Compound & Space group & Functional & Result \\
\hline
C14H8N2 & P21/c & r2SCAN+rVV10 & electron density of states mass 3.1 m_e; effective density of conduction states at 300 K 1.4e+20 per cm³; distance to the next conduction band 0.03 eV; hole mass 4.4 m_e; hole density of states mass 3.7 m_e; effective density of valence states at 300 K 1.8e+20 per cm³ \\
Ba$_3$FeO$_4$ & R$\bar{3}$c, no. 167 & r2SCAN+U & electron density of states mass 1.3 m_e; effective density of conduction states at 300 K 3.6e+19 per cm³; distance to the next conduction band of its spin 0.04 eV; hole mass 4.2 m_e; hole density of states mass 6.0 m_e; effective density of valence states at 300 K 3.6e+20 per cm³ \\
AgTa$_2$F$_{12}$ & P$\bar{1}$, no. 2 & r2SCAN+rVV10 & electron density of states mass 21 m_e; effective density of conduction states at 300 K 2.4e+21 per cm³; distance to the next conduction band of its spin 4.21 eV; distance to the conduction bottom of the other spin 4.23 eV; hole mass 35 m_e; hole mass within layers 24 m_e \\
InCrTeO$_6$ & P$\bar{3}$1c, no. 163 & r2SCAN+U & electron density of states mass 0.36 m_e; effective density of conduction states at 300 K 5.5e+18 per cm³; distance to the next conduction band of its spin 1.42 eV; hole mass 3.7 m_e; hole density of states mass 5.0 m_e; effective density of valence states at 300 K 2.8e+20 per cm³ \\
BiCoO(PO4) & P21/c & r2SCAN+U & electron density of states mass 21 m_e; effective density of conduction states at 300 K 2.4e+21 per cm³; distance to the next conduction band of its spin 0.00 eV; hole mass 13 m_e; hole density of states mass 13 m_e; effective density of valence states at 300 K 1.1e+21 per cm³ \\
CuInTeO$_6$ & P4$_2$nm, no. 102 & r2SCAN meta-GGA & electron density of states mass 7.5 m_e; effective density of conduction states at 300 K 5.2e+20 per cm³; distance to the next conduction band of its spin 0.00 eV; hole mass 2.0 m_e; hole density of states mass 1.8 m_e; effective density of valence states at 300 K 6.3e+19 per cm³ \\
Er$_2$CdS$_4$ spinel & - & r2SCAN meta-GGA & electron density of states mass 0.26 m_e; effective density of conduction states at 300 K 3.4e+18 per cm³; distance to the next conduction band 1.15 eV; hole mass 1.0 m_e; hole density of states mass 2.6 m_e; effective density of valence states at 300 K 1.1e+20 per cm³ \\
C$_{12}$H$_8$O$_{14}$Sr$_2$ & P$\bar{1}$, no. 2 & r2SCAN+rVV10 & electron density of states mass 8.9 m_e; effective density of conduction states at 300 K 6.7e+20 per cm³; distance to the next conduction band 1.04 eV; hole mass 2.6 m_e; hole density of states mass 3.1 m_e; effective density of valence states at 300 K 1.3e+20 per cm³ \\
Rb3Pa3UN8 & R-3m & r2SCAN meta-GGA & electron density of states mass 4.1 m_e; effective density of conduction states at 300 K 2e+20 per cm³; distance to the next conduction band 0.39 eV; hole mass 1.6 m_e; hole density of states mass 3.6 m_e; effective density of valence states at 300 K 1.7e+20 per cm³ \\
Cu$_2$O(PO$_4$) & Pnnm, no. 58 & r2SCAN meta-GGA & electron density of states mass 9.0 m_e; effective density of conduction states at 300 K 6.8e+20 per cm³; distance to the next conduction band of its spin 0.00 eV; hole mass 2.7 m_e; hole density of states mass 3.1 m_e; effective density of valence states at 300 K 1.4e+20 per cm³ \\
CaYMo$_2$O$_8$ & I$\bar{4}$, no. 82 & r2SCAN+U & electron density of states mass 8.7 m_e; effective density of conduction states at 300 K 6.5e+20 per cm³; distance to the next conduction band of its spin 0.02 eV; hole density of states mass 26 m_e; effective density of valence states at 300 K 3.3e+21 per cm³; distance to the next valence band of its spin 2.34 eV \\
MnONH & R3m, no. 160 & r2SCAN+rVV10 & electron density of states mass 5.5 m_e; effective density of conduction states at 300 K 3.3e+20 per cm³; distance to the next conduction band of its spin 0.75 eV; hole mass 5.7 m_e; hole density of states mass 19 m_e; effective density of valence states at 300 K 2e+21 per cm³ \\
NiSe2O5 & C2/c & r2SCAN+U & electron density of states mass 8.6 m_e; effective density of conduction states at 300 K 6.3e+20 per cm³; distance to the next conduction band of its spin 0.00 eV; hole mass 2.8 m_e; hole density of states mass 4.4 m_e; effective density of valence states at 300 K 2.3e+20 per cm³ \\
K6BaO4 & P63mc & r2SCAN meta-GGA & electron density of states mass 0.54 m_e; effective density of conduction states at 300 K 9.9e+18 per cm³; distance to the next conduction band 1.79 eV; hole mass 12 m_e; hole density of states mass 23 m_e; effective density of valence states at 300 K 2.8e+21 per cm³ \\
Ba$_3$In$_2$Te$_6$ & C2/c, no. 15 & r2SCAN+rVV10 & electron density of states mass 0.95 m_e; effective density of conduction states at 300 K 2.3e+19 per cm³; distance to the next conduction band 0.11 eV; hole mass 1.2 m_e; hole density of states mass 1.3 m_e; effective density of valence states at 300 K 3.9e+19 per cm³ \\
K$_2$BiInBr$_6$ & R3, no. 146 & r2SCAN+rVV10 & electron density of states mass 2.0 m_e; effective density of conduction states at 300 K 7.3e+19 per cm³; distance to the next conduction band 0.00 eV; hole mass 0.36 m_e; hole density of states mass 0.34 m_e; effective density of valence states at 300 K 5.1e+18 per cm³ \\
C20H8CoN6S8 & P-1 & r2SCAN+rVV10 & electron density of states mass 5.7 m_e; effective density of conduction states at 300 K 3.4e+20 per cm³; distance to the next conduction band of its spin 0.08 eV; distance to the conduction bottom of the other spin 0.08 eV; hole mass 11 m_e; hole density of states mass 6.1 m_e \\
CaSb10O10S6 & C2/c & r2SCAN meta-GGA & electron density of states mass 6.9 m_e; effective density of conduction states at 300 K 4.5e+20 per cm³; distance to the next conduction band 0.00 eV; hole mass 2.9 m_e; hole density of states mass 4.5 m_e; effective density of valence states at 300 K 2.4e+20 per cm³ \\
NaHg$_2$O$_2$Cl & P6$_2$22, no. 180 & r2SCAN meta-GGA & electron density of states mass 0.64 m_e; effective density of conduction states at 300 K 1.3e+19 per cm³; distance to the next conduction band 0.59 eV; hole mass 3.3 m_e; hole density of states mass 4.3 m_e; effective density of valence states at 300 K 2.2e+20 per cm³ \\
CsBiTeO$_6$ & P312, no. 149 & r2SCAN meta-GGA & electron density of states mass 0.65 m_e; effective density of conduction states at 300 K 1.3e+19 per cm³; distance to the next conduction band 2.84 eV; hole mass 8.2 m_e; hole density of states mass 9.5 m_e; effective density of valence states at 300 K 7.3e+20 per cm³ \\
ordered Rb$_{0.5}$Na$_{0.5}$PuBr$_4$ & P2/m, no. 10 & r2SCAN+rVV10 & electron density of states mass 19 m_e; effective density of conduction states at 300 K 2e+21 per cm³; distance to the next conduction band of its spin 0.17 eV; hole density of states mass 29 m_e; effective density of valence states at 300 K 3.9e+21 per cm³; distance to the next valence band of its spin 0.09 eV \\
barium metavanadate (BaV$_2$O$_6$) & C2/m, no. 12 & r2SCAN meta-GGA & electron density of states mass 7.7 m_e; effective density of conduction states at 300 K 5.4e+20 per cm³; distance to the next conduction band 0.11 eV; hole mass 1.8 m_e; hole density of states mass 3.5 m_e; effective density of valence states at 300 K 1.6e+20 per cm³ \\
NaLiTeCl6 & P-31c & r2SCAN+rVV10 & electron density of states mass 13 m_e; effective density of conduction states at 300 K 1.1e+21 per cm³; distance to the next conduction band 0.00 eV; hole mass 10 m_e; hole density of states mass 20 m_e; effective density of valence states at 300 K 2.2e+21 per cm³ \\
Rb$_2$GdScS$_4$ & P$\bar{3}$m1, no. 164 & r2SCAN+rVV10 & electron density of states mass 1.8 m_e; effective density of conduction states at 300 K 5.9e+19 per cm³; distance to the next conduction band of its spin 0.01 eV; hole mass 1.1 m_e; hole density of states mass 3.3 m_e; effective density of valence states at 300 K 1.5e+20 per cm³ \\